DFT results

- Pd4Ni4Ge3Si5 (Pm): PBEsol avg. 1NN shell distance (Pd site) 2.544 Å
- monoclinic Pd$_5$Pt$_3$Si$_8$ (Cm): PBE avg. 1NN shell distance (Pd site) 2.666 Å